DFT results

a regular Hf-O bond near the interface of amorphous HfO2 on monolayer MoS2, 2.1 Å into the amorphous HfO2 from interface 1, total charge 0, reaction: Hf-O + HF → Hf-F + H-O by RPBE (remark: one path at one site in one model; not checked against measurements) → FS energy referenced to the separated reactants, neutral site and gas-phase HF -0.19 eV
an O vacancy near the interface of Si4O5N2 on Si(001), 0.8 Å into the amorphous Si4O5N2 from interface 1, total charge 0, reaction: among the atoms of Si-Si + HF, a step that breaks F-H and forms Si-F and Si-H by HISS (remark: one path at one site in one model; an end point may not be fully relaxed; may include a change elsewhere in the stack; the products have a lower arrangement; not checked against measurements) → FS energy referenced to the separated reactants, neutral site and gas-phase HF -2.91 eV